We ran r2SCAN+rVV10 on SrSbBr (space group C2/m) and found that its enthalpy of formation is -1.66 eV per atom.